Calculated properties

formula & symmetry & system & theory & ionization energy [eV] \\
\hline
rhombohedral MnHgTe$_{2}$(11-20) surface & R-3m, #166 & 3.8 Å film & DFT-PBEsol & 4.85 \\
Ba2TbSbO6 & Fm-3m & (110) surface, 8.9 Å film & DFT-HSE06 & 5.12 \\
Ca3PbH2 & Cmcm & (110) surface, 20.8 Å film & DFT-r2SCAN & 2.95 \\
Na2CN2 & C2/m & (010) surface, 9.9 Å film & DFT (LDA) & 4.56 \\
monoclinic MgPb$_{4}$Se$_{5}$(100) surface & C2/m, #12 & 18.3 Å film & HISS+SOC & 4.87 \\
HPbOI & Pnma & (010) surface, 10.4 Å film & vdW-DF-C09 & 5.38 \\
CuAsSe$_{2}$ & - & slab model of the (100) surface, about 8 Å thick (on the ordered crystal's own axes), with P for the outermost As & DFT (LDA) & 5.34 \\
GaSF & Pnnm & sheet, 4 layers & r2SCAN+D3(BJ) & 8.69 \\
rhombohedral NaLuSe$_{2}$(11-20) surface & R-3m, #166 & 10.0 Å film & TASK & 4.84 \\
orthorhombic magnesium ditelluride(010) surface & Pnnm, #58 & 7.0 Å film & DFT-r2SCAN & 5.09 \\
Ba2MgO3 & C2/c & (001) surface, 18.7 Å film & DFT-PBEsol & 4.27 \\
HfS2 & Fd-3m & (001) surface, 10.2 Å film & DFT-HSE06 & 6.49 \\